C$_6$H$_4$Ag$_2$N$_4$ in #14 by r2SCAN+rVV10 -> bulk interlayer spacing 3.10 Å, min. interlayer contact length 2.56 Å
NaTlSn2F6 in R3 by r2SCAN+rVV10 -> bulk interlayer spacing 5.75 Å, min. interlayer contact length 3.18 Å
yttrium thiophosphate in #12 by r2SCAN+rVV10 -> bulk interlayer spacing 6.24 Å, min. interlayer contact length 3.55 Å
PaSeBr in #59 by r2SCAN+rVV10 -> bulk interlayer spacing 8.33 Å, min. interlayer contact length 3.87 Å
C6H6BrClKNO3S in P21/c by r2SCAN+rVV10 -> bulk interlayer spacing 15.26 Å, min. interlayer contact length 2.64 Å
In$_3$SeBr$_7$ in #156 by r2SCAN+rVV10 -> bulk interlayer spacing 6.27 Å, min. interlayer contact length 3.81 Å
Sr$_6$RhAu in #12 by r2SCAN+rVV10 -> bulk interlayer spacing 6.43 Å, min. interlayer contact length 4.36 Å
FeNbTe5 in P21/m by r2SCAN+rVV10 -> bulk interlayer spacing 9.15 Å, min. interlayer contact length 3.72 Å
Cu$_4$Ge$_3$SiO$_{12}$ in #25 by r2SCAN+rVV10 -> bulk interlayer spacing 4.80 Å, min. interlayer contact length 2.67 Å
RbBr·H$_2$O in #51 by r2SCAN+rVV10 -> bulk interlayer spacing 5.47 Å, min. interlayer contact length 2.35 Å
SnSb$_3$Te$_6$ in #8 by r2SCAN+rVV10 -> bulk interlayer spacing 10.38 Å, min. interlayer contact length 3.84 Å
C$_4$H$_4$CdCl$_2$N$_6$ in #15 by r2SCAN+rVV10 -> bulk interlayer spacing 10.23 Å, min. interlayer contact length 2.28 Å